We ran DD-RSH-CAM on Na<sub>i</sub> in zinc-blende aluminum arsenide and found that its d<sub>min</sub>(Na–Al), q = +1 is 2.64 Å.